- La2TeF4 [R-3m], (10-14) surface, ending in F over F and La, from the bulk band edges: HSE electron affinity 1.94 eV